Calculated properties

* Si-Ge bond breaking by OH⁻(aq) in SiGe modeled as a SiH(GeH₃)F-GeH₃ cluster, 3 further explicit waters, etchant at 1 mol/L, associative path: r2SCAN-D4/SMD//B3LYP-D4 (remark: this method missed its lab check; in ωB97M-V/SMD it lies below a neighboring minimum, so is no barrier from that side) Gibbs energy of the first transition state relative to the separated reactants (Si-O forms and 2 H transfers, 25 °C) 28.6 kJ/mol
* SiF₃-OSiH₃ + NH₄⁺/F⁻ (aqueous Si–O cleavage, SiO₂ cluster model), 3 further explicit waters, etchant at 1 mol/L, its parts already together, associative path: ωB97M-V/SMD//B3LYP-D4 (remark: this method missed its lab check; no saddle was found, so a constrained structure stands in for it; in ωB97M-V/SMD it lies below a neighboring minimum, so is no barrier from that side) Gibbs energy of the first transition state relative to the separated reactants (Si-F forms, 25 °C) 23.7 kJ/mol
* the aqueous cleavage of the Ti-N bond of Ti(OH)3-NHTi(OH)3 (a cluster model of the oxidised surface of a nitride of Ti) by HCl, 3 further explicit waters, etchant at 1 mol/L, its parts already together, a path on which the metal first binds the new group: ωB97M-V/C-PCM//B3LYP-D4 (remark: this method missed its lab check; in ωB97M-V/SMD it lies below a neighboring minimum, so is no barrier from that side; includes the metal's uptake of water; the metal may hold too few waters; forms with a further bridge, which can be much lower, were left out) Gibbs energy of the first transition state relative to the separated reactants (Ti-Cl forms, 25 °C) -67.4 kJ/mol
* reaction of H₂O₂ with Zr(OH)₂F–OZr(OH)₃ (model compound for ZrO₂) in water that cleaves the Zr–O linkage but not the reagent's O–O bond, 3 further explicit waters, etchant at 1 mol/L, a path on which the metal first binds the new group: ωB97M-V/SMD//B3LYP-D4 (remark: this method missed its lab check; no saddle was found, so a constrained structure stands in for it; includes the metal's uptake of water; the metal may hold too few waters; forms with a further bridge, which can be much lower, were left out) Gibbs energy of the first transition state relative to the separated reactants (Zr-O forms, 25 °C) -31.1 kJ/mol
* oxidation by aqueous H₂O₂ of the Si-Si bond at a (100)-like SiH(OH)-Si edge site of the H-terminated Si10 cage model of silicon, 3 further explicit waters, etchant at 1 mol/L, multistep oxidation: LC-ωPBE-D3(BJ)/SMD//B3LYP-D4 (remark: this method missed its lab check; in ωB97M-V/SMD it lies below a neighboring minimum, so is no barrier from that side) Gibbs energy of the first transition state relative to the separated reactants (Si-O forms and H transfer, 25 °C) 72.7 kJ/mol
* aqueous-phase hydrolysis of the Si-O linkage by H₃O⁺ in the Si(OSiH₃)₃-OH cluster representing SiO₂, 3 further explicit waters, etchant at 1 mol/L, associative path: PBE0-D3(BJ)/SMD//B3LYP-D4 (remark: this method missed its lab check; in ωB97M-V/SMD it lies below a neighboring minimum, so is no barrier from that side; probably too high, as the hydronium must stay beside the bond) Gibbs energy of the first transition state relative to the separated reactants (Si-O forms, 25 °C) 76.2 kJ/mol
* the aqueous cleavage of the Si-H bond of Si(SiH3)(CH3)(OH)-H (a cluster model of silicon with carbon) by HF, 3 further explicit waters, etchant at 1 mol/L, associative path: ωB97M-V/C-PCM//B3LYP-D4 (remark: this method missed its lab check; in ωB97M-V/SMD it lies below a neighboring minimum, so is no barrier from that side) Gibbs energy of the first transition state relative to the separated reactants (Si-F forms and 2 H transfers, 25 °C) 75.0 kJ/mol
* aqueous cleavage of the Si-O bond of Si(OH)3-OB(OH)3⁻ (a cluster model of borosilicate glass) by water, 3 further explicit waters, in pure water, associative path: ωB97M-V/SMD//B3LYP-D4 (remark: this method missed its lab check; in ωB97M-V/SMD it lies below a neighboring minimum, so is no barrier from that side) Gibbs energy of the first transition state relative to the separated reactants (Si-O forms and H transfer, 25 °C) 68.1 kJ/mol
* NH₃-promoted Si–N hydrolysis of the silicon nitride model cluster SiF₃-N(SiH₃)₂ in water, 3 further explicit waters, etchant at 1 mol/L, associative path: PBE0-D3(BJ)/SMD//B3LYP-D4 (remark: this method missed its lab check; no saddle was found, so a constrained structure stands in for it) Gibbs energy of the first transition state relative to the separated reactants (Si-O forms, 25 °C) 36.9 kJ/mol
* borosilicate glass B-O scission by H₃PO₄ (aqueous, cluster model BF₂-OSi(OH)₃), 3 further explicit waters, etchant at 1 mol/L, associative path: r2SCAN-D4/SMD//B3LYP-D4 (remark: this method missed its lab check; no saddle was found, so a constrained structure stands in for it) Gibbs energy of the first transition state relative to the separated reactants (B-O forms and H transfer, 25 °C) 6.5 kJ/mol, Gibbs energy of the third transition state relative to the separated reactants (B-O breaks, 25 °C) 30.8 kJ/mol
* the aqueous cleavage of the Si-O bond of Si(OSiH3)2(OH)-OSiH3 (a cluster model of SiO2) by H3PO4, 3 further explicit waters, etchant at 1 mol/L, associative path: ωB97M-V/C-PCM//B3LYP-D4 (remark: this method missed its lab check; in ωB97M-V/SMD it lies below a neighboring minimum, so is no barrier from that side) Gibbs energy of the first transition state relative to the separated reactants (Si-O forms and 2 H transfers, 25 °C) 74.9 kJ/mol
* the aqueous cleavage of the Si-O bond of Si(OSi(OH)3)F2-OSi(OH)3 (a cluster model of SiO2) by H3PO4, 3 further explicit waters, etchant at 1 mol/L, associative path: LC-ωPBE-D3(BJ)/SMD//B3LYP-D4 (remark: this method missed its lab check; in ωB97M-V/SMD it lies below a neighboring minimum, so is no barrier from that side) Gibbs energy of the first transition state relative to the separated reactants (Si-O forms, 25 °C) 18.1 kJ/mol
* the aqueous cleavage of the Ge-O bond of Ge(GeH3)3-OH (a cluster model of germanium) by H3PO4, 3 further explicit waters, etchant at 1 mol/L, associative path: LC-ωPBE-D3(BJ)/SMD//B3LYP-D4 (remark: this method missed its lab check; no saddle was found, so a constrained structure stands in for it) Gibbs energy of the first transition state relative to the separated reactants (Ge-O forms, 25 °C) 47.8 kJ/mol
* F⁻-induced Si–C bond scission in SiF₃–CH₃ (low-k SiCOH cluster model) in aqueous solution, 1 further explicit water, etchant at 1 mol/L, associative path: ωB97M-V/SMD//B3LYP-D4 (remark: this method missed its lab check; no saddle was found, so a constrained structure stands in for it; in ωB97M-V/SMD it lies below a neighboring minimum, so is no barrier from that side; with so few waters the separated reactants lie too high, so the etchant seems too reactive) Gibbs energy of the first transition state relative to the separated reactants (Si-F forms, 25 °C) 26.3 kJ/mol
* aqueous cleavage of the Ge-Ge bond of Ge(GeH3)(OH)2-GeH3 (a cluster model of germanium) by two HF, 3 further explicit waters, etchant at 1 mol/L, its parts already together, associative path: LC-ωPBE-D3(BJ)/SMD//B3LYP-D4 (remark: this method missed its lab check; in ωB97M-V/SMD it lies below a neighboring minimum, so is no barrier from that side) Gibbs energy of the first transition state relative to the separated reactants (Ge-F forms and 2 H transfers, 25 °C) 48.7 kJ/mol
* the aqueous cleavage of the Si-Si bond of SiH2(OH)-SiH2BH3⁻ (a cluster model of boron-doped silicon) by HF, 3 further explicit waters, etchant at 1 mol/L, associative path: LC-ωPBE-D3(BJ)/SMD//B3LYP-D4 (remark: this method missed its lab check; in ωB97M-V/SMD it lies below a neighboring minimum, so is no barrier from that side) Gibbs energy of the first transition state relative to the separated reactants (Si-F forms and 2 H transfers, 25 °C) 69.2 kJ/mol